Simulation summary

1. Si dangling bond with two Si and one O back bonds near the Si(001)/SiO2 interface, 1.2 Å into the Si from interface 1, total charge 0, reaction: Si• + H2O → Si-OH + H: r2SCAN (remark: one path at one site in one model; the released atom ends up bonded, not free; an end point may not be fully relaxed; the path dips below its start; not checked against measurements) reaction energy (final less initial state) -0.75 eV
2. gas-phase reaction Hf(N(CH3)2)4 + cyclo[NHSiH2NHSiH2] → Hf(NHSiH2NHSiH2N(CH3)2)(N(CH3)2)3, second reactant: a molecular model of a silazane ring of two Si; surface modeled: silicon nitride: ωB97X-D3(BJ) Hf-N distance (reacting bond in the first reactant) 2.05 Å, Hf-N Mayer bond order (reacting bond in the first reactant) 1.04, Hirshfeld charge on the Hf in the first reactant 0.70 e
3. the aqueous cleavage of the In-O bond of In(OH)2(H2O)-OZn(OH)(H2O)2 (a cluster model of an oxide of In, Ga, Zn or Sn, such as IGZO or ITO) by F⁻, 3 further explicit waters, etchant at 1 mol/L, a path on which the metal first binds the new group: ωB97M-V/SMD//B3LYP-D4 (remark: this method missed its lab check; includes the metal's uptake of water; the metal may hold too few waters; forms with a further bridge, which can be much lower, were left out) Gibbs energy of the reactant complex relative to the separated reactants (25 °C) 0.6 kJ/mol, Gibbs energy of the first transition state relative to the separated reactants (In-F forms, 25 °C) 25.5 kJ/mol, Gibbs energy of the intermediate relative to the separated reactants (with the bond whole and a new group other than water on the metal, 25 °C) -4.5 kJ/mol, Gibbs energy of the second transition state relative to the separated reactants (In-O breaks, 25 °C) 33.3 kJ/mol, Gibbs energy of the product complex relative to the separated reactants (25 °C) 5.9 kJ/mol
4. two-atom system of uncharged N and Cd in free space, lowest electronic state found, spin-unrestricted: scalar-relativistic r2SCAN expectation value of S² (0.45 Å apart) 0.76, expectation value of S² (0.5 Å apart) 0.76, expectation value of S² (0.6 Å apart) 0.76, expectation value of S² (0.7 Å apart) 0.76, expectation value of S² (0.8 Å apart) 0.75, expectation value of S² (0.9 Å apart) 0.75
5. quartz (silicon dioxide) in P3221, (P_Si–C_Si) defect complex, charge +1, C1 symmetry, local vibrational mode: the 2nd highest of 4: RPBE at r2SCAN's lattice (remark: its lab check passed, but had no case like this) harmonic wavenumber 1451 cm-1
6. niobium metal in Im-3m, isolated [111] nanowire with a diameter of 0.75 nm, made, 7 atoms per repeat, 300 K, current along the wire: RPBE on rescaled r2SCAN geometries (remark: not checked against measurements) ballistic conductance (Fermi level shifted by -0.2 eV) 8.42 G₀, ballistic conductance (Fermi level shifted by -0.1 eV) 8.97 G₀, ballistic conductance (Fermi level shifted by +0.1 eV) 9.00 G₀, ballistic conductance (Fermi level shifted by +0.2 eV) 9.84 G₀
7. two-atom system of uncharged Zr and Ta in free space, lowest electronic state found, spin-unrestricted: scalar-relativistic CCSD(T) (remark: unlike r2SCAN's) net number of unpaired spins (1.8 Å apart) 3
8. detachment of acac from BH2 in BH2OC(CH3)(CHC(CH3)(O))* on Mo(110), with both fragments remaining adsorbed, acac: acetylacetonate: rev-vdW-DF2 (remark: not checked against measurements) reaction energy (each species adsorbed separately) -0.39 eV
9. CH2CH* → CH2* + CH* on Pt(111): r2SCAN+rVV10//rev-vdW-DF2 (remark: not checked against measurements) reaction energy (each species adsorbed separately) -0.17 eV
10. β-phase Si3N4(0001) covered by 6.0 OH and 6.0 NH per nm², dimethylbis(methylcyclopentadienyl)hafnium adsorbed, 1.50 nm² cell: HSE06-D3(BJ)//r2SCAN+rVV10 (remark: not checked against measurements; the slab has a lower form) molecular adsorption energy (negative if bound) -0.85 eV
11. *MoO2(HCl)N → *MoO2N + *HCl on β-Mo2N(001) (Mo/N-terminated): harmonic transition-state theory on optB88-vdW//rev-vdW-DF2 (remark: the same calculation in rev-vdW-DF2 missed its lab check on barriers; only an estimate, as no saddle converged; further bonds break past the saddle) log10 of the forward rate constant in s⁻¹ (200 °C) 12.1, log10 of the forward rate constant in s⁻¹ (300 °C) 12.2, log10 of the forward rate constant in s⁻¹ (400 °C) 12.2, log10 of the backward rate constant in s⁻¹ (300 °C, per site at unit coverages) 10.7
12. SnO2:F (P42/mnm, 3.12% of the O sublattice, [F] = 1.7×10²¹ cm⁻³), periodic array of neutral dopants, at the undoped r2SCAN lattice, no spin-orbit coupling: TASK on r2SCAN geometries (remark: not checked against measurements) dopant scattering potential for electrons (rms matrix element times cell volume, between states 0.82 Å⁻¹ apart and 1.90 eV from the band edge) 34 eV Å³
13. O vacancy near the SiO2/4H-SiC(11-20) interface, 4.0 Å into the amorphous SiO2 from interface 2, at a site bonded to 2 Si: HSE06 (remark: one site in one model; a metastable level; not converged with the cell's size; this method missed its lab check) vertical level above valence band of 4H-SiC (charge +2 to +1) 3.22 eV, relaxation energy after the vertical transition (charge +2 to +1) 2.08 eV, mass-weighted displacement ΔQ between the charge states (+2/+1) 3.2 amu^½ Å
14. the gas-phase dissociation Al(OSiH3) → Al + SiH3O: r2SCAN-D4//ωB97X-D3(BJ) (remark: not checked against measurements) bond dissociation energy at 0 K 5.69 eV
15. the gas-phase dissociative electron attachment e⁻ + TiHF → TiH + F⁻: PBE0-D3(BJ)//ωB97X-D3(BJ) (remark: not checked against measurements) thermochemical threshold energy at 0 K 2.94 eV
16. freestanding (110)-oriented tetragonal ZrO2 (P42/nmc) thin film with a thickness of 4 cation layers, indexed on a 3.6 × 3.6 × 5.2 Å cell, in-plane lattice relaxed, with areas as cut, bare, held to its symmetry: HSE06 on r2SCAN+rVV10 geometries (remark: this method missed its lab check; keeps its phase only while its symmetry is held; the k-mesh can miss a band edge) ionisation energy (from the bulk band edge, mean of both faces) 9.02 eV
17. polar orthorhombic (Pca21) ZrO2 with Ce on 6.25% of the cation sites, (111) film at -2% biaxial strain, one quasi-random Zr30Ce2O64 cell: r2SCAN+rVV10 volume per cation site 33.64 Å³, mean polar displacement of the anions from their fluorite sites 0.287 Å, mean in-plane stress (positive if tensile) -7.8 GPa
18. 3-atom Ir cluster on bare C54-TiSi2(001), lowest form found, including any reaction with the surface: r2SCAN+rVV10 (remark: may include a change of the surface itself; it reacts with the surface, and a lower structure may well be missing; the thin slab distorts; the surface is metastable, as it has a lower form) shortest Ir-Ir distance within the cluster 2.58 Å, shortest distance to a surface Si atom 2.21 Å, net Bader charge on the cluster -5.60 e, net Hirshfeld spin moment on the cluster 0.0 μB, adhesion energy against the free cluster frozen in this shape (positive if bound) 19.09 eV
19. gas-phase electron-impact dissociative ionization e + Rh(C2H4)(CO) → Rh(CO)⁺ + C2H4 + 2e: r2SCAN-D4//ωB97X-D3(BJ) (remark: not checked against measurements) thermochemical threshold energy at 0 K 9.56 eV
20. hydroxylated β-Ga2O3(010), with 5.8 terminal OH and 5.8 bridging OH per nm², reaction O-H* + AlMe2(OiPr) → O-AlMe(OiPr)* + CH4 (first ligand exchange), 1.37 nm² cell: RPBE//r2SCAN+rVV10 (remark: r2SCAN+rVV10 missed its lab check on barriers) activation barrier (from the adsorbed state) 0.64 eV, transition-state energy (relative to the separated reactants) 0.18 eV, reverse barrier (from the adsorbed products) 2.20 eV
21. calcium difluoride in Fm-3m, W_i center: DD-RSH-CAM (remark: a lower state may be missing; this method missed its lab check on levels) zero phonon line (electron capture at charge +4) 6.93 eV, relaxation energy (electron capture at charge +4) 1.73 eV, mean phonon energy (electron capture at charge +4) 64 meV, lower bound on the Huang Rhys factor (electron capture at charge +4) 27.2, classical barrier to nonradiative capture (electron capture at charge +4) 3.89 eV, emission peak if radiative (electron capture at charge +4) 5.19 eV
22. a shorted capacitor of wurtzite AlN (0001) between V(110) electrodes, 8 cation planes thick, bcc V strained to fit the film, abrupt single-domain model: r2SCAN+rVV10 (remark: not checked against measurements) out-of-plane polarization in the film's middle as a share of the bulk's 102 %
23. ZrO2:Sr (Pca2₁, 3.12% cation-site substitution, 1.56% of O sites vacant for charge balance), (001) film at +3% biaxial strain, one quasi-random Zr31SrO63 cell, lowest unconstrained path found for polarization reversal in 32 formula units: r2SCAN+rVV10 (remark: not checked against measurements; the path passes a structure below both polar states; its saddle is one of uniform reversal) switching barrier 10.4 meV per formula unit
24. HI on an initially clean (110) surface of RuAl, coverage 1.00 per nm², reacted: split into I (on Ru) and H (on Ru), 1 I-H bond opened: r2SCAN+rVV10 (remark: this method missed its lab check; other products may be lower) reactive adsorption energy from the gas (negative if exothermic) -3.14 eV